Computed values

Crystal	Symmetry	Case	Theory	Remark	Result
SnSSe	Cm, no. 8	-	PBE+D3(BJ)	-	harmonic mean of the directional hole effective masses 0.595 m_0
SnBiSbTe₄	C2/m, no. 12	freestanding sheet, 2 layers thick	DFT (PBE)	-	harmonic mean of the directional hole effective masses 0.548 m_0
MgCu₂TiO₄	C2/m, no. 12	-	DFT (PBE)	doubtful	harmonic mean of the directional hole effective masses 1.163 m_0
ordered GaTe₀.₅Se₀.₅	P6̄m2, no. 187	-	r2SCAN+D4	-	harmonic mean of the directional hole effective masses 0.235 m_0; Hill-averaged shear modulus G_H 17.18 GPa; Young's modulus (Voigt–Reuss–Hill average) 42.61 GPa; c11 89.22 GPa; c12 22.44 GPa; c13 8.39 GPa
Na8Se3S	Pm-3m	-	DFT (PBEsol)	doubtful	harmonic mean of the directional hole effective masses 0.779 m_0
Ga₂Al₃InP₄As₂	Cm, no. 8	-	DFT (PBEsol)	-	harmonic mean of the directional hole effective masses 0.233 m_0; Hill-averaged shear modulus G_H 42.36 GPa; Young's modulus (Voigt–Reuss–Hill average) 107.5 GPa; highest Γ-point phonon frequency of the simulation cell 434.4 cm⁻¹; E_mix (ref. GaAl₂P₂As and GaIn₂P₂As, both Cm) 3.608 meV atom⁻¹; ν_H 0.268
ordered InSe₀.₅S₀.₅	P6₃mc, no. 186	-	DFT-LDA	-	harmonic mean of the directional hole effective masses 0.139 m_0
K₃NaBa₂Sn₂O₈	P1, no. 1	-	DFT (PBEsol)	doubtful	harmonic mean of the directional hole effective masses 2.643 m_0